Computed values

Formula & Symmetry & Case & Theory & Result \\
\hline
HfSrF$_{6}$ & Fm$\bar{3}$m & start: r²SCAN & GW (G0W0 from r2SCAN) & calculated band gap 11.72 eV \\
ZnMnO3 & R3c & - & HSE06 & band gap narrowing due to parallel spin alignment (HSE06) 0.18 eV; HSE06 band gap E$_{g}$ for ferromagnetic ordering 1.95 eV \\
RbFeTe2 & C2/c & - & r2SCAN+rVV10 & average volume per atom 34.8 A^3/atom \\
cubic NiLaO$_{3}$ & - & j: 0.47, double counting: following, kelvin: 600 & PBEsol+DMFT at 600 K with J = 0.47 eV & DMFT magnetic-ion character of the band-edge states (lesser of the two edge values, 0 if there is no gap or a broad band defines it) 0.0 % \\